{"compound": "V₃MoO₆", "space_group": "No. 146", "method": "r²SCAN+U", "bulk modulus [GPa]": 216}